Q: What does DFT-PBEsol give for the (11-20) surface of RuRh2Pd in R-3m (thickness t = 8.0 Å)?
A: The surface energy is 2.73 J/m^2.

Q: What does DFT-HSE06 give for the (001) surface of GaNbO4 in P2/c (4.9 Å film)?
A: The surface energy is 1.09 J/m^2.

Task: estimate the DFT-HSE06 result for the (010) surface of Pd5Te in Cmmm (thickness t = 11.5 Å) (remark: doubtful: it includes the strain energy of another functional's geometry).
Answer: surface energy 1.35 J/m^2

Task: estimate the optPBE-vdW result for the (10-10) surface of Sc3As2S in P-3m1 (thickness t = 9.8 Å) (remark: doubtful: it includes the strain energy of another functional's geometry).
Answer: surface energy 1.88 J/m^2

Task: estimate the DFT-r2SCAN result for the (110) surface of Cu2HgSiSe2Te2 in Fmm2 (thickness t = 8.9 Å).
Answer: surface energy 0.47 J/m^2

Q: What does r2SCAN+SOC give for the (010) surface of Au4Al in Cmmm (thickness t = 9.7 Å)?
A: The surface energy is 1.05 J/m^2.

Q: What does DFT-r2SCAN give for the (11-20) surface of GeSi3C in R-3m (5.4 Å film)?
A: The surface energy is 1.10 J/m^2.

Q: What does DFT-PBEsol give for the (110) surface of Fe5Pt3PdNi in P4mm (thickness t = 7.5 Å)?
A: The surface energy is 2.46 J/m^2.